Simulation summary

At the optB88-vdW level, cubic Nb3Ru in Pm-3n shows a density of states within about 0.4 eV of the Fermi energy of 0.812 states/eV per atom. At the r2SCAN level, ScCu3Ga2 in P63/mmc shows a density of states within about 0.4 eV of the Fermi energy of 0.346 states/eV per atom. According to optB88-vdW, fluorine incorporated on the nitrogen sublattice (F_N) (6-fold site) in hexagonal ditungsten trinitride (dopant: F, 4.17%) has a density of states within about 0.4 eV of the Fermi energy of 0.376 states/eV per atom. At the r2SCAN-L level, fluorine incorporated on the nitrogen sublattice (F_N) (site 4 of 4) in trigonal Mo7CrN8 in P3m1 (dopant: F, 12.5%) shows a density of states within about 0.4 eV of the Fermi energy of 0.462 states/eV per atom. According to PBEsol, Zr substituting for Nb (6-fold site) in Nb3Si2 in P4/mbm (1 in 18) has a density of states within about 0.4 eV of the Fermi energy of 0.578 states/eV per atom. At the HSE06 level, neutral antisite nickel on the arsenic sublattice (Ni_As) (5-fold site) in tetragonal Y2Ni4CuAs3 in P-4m2 (cell size N_atoms = 30) (remark: doubtful: the average over energy may be far from the value at the Fermi level itself, and can even change the other way) shows a density of states within about 0.4 eV of the Fermi energy of 0.377 states/eV per atom. At the r2SCAN level, orthorhombic UNi2As2 in Cmme shows a density of states within about 0.4 eV of the Fermi energy of 0.804 states/eV per atom, a spin polarisation of the electronic states near the Fermi level of 44.64 % and a maximum local spin moment of 2.232 Bohr magnetons. At the r2SCAN level, neutral antisite palladium on the lanthanum sublattice (Pd_La) in hexagonal La3IrPd2Sn3 in P-62m (cell size N_atoms = 27) shows a density of states within about 0.4 eV of the Fermi energy of 0.496 states/eV per atom.